Simulation summary

With GGA-PBE, we obtain for AlVO₃ (R32) a magnetic moment per atom of 0.40 Bohr magnetons per atom.

Calculations on K8LaMn (C2/m) with r²SCAN yield a magnetic moment per atom of 0.00 Bohr magnetons per atom.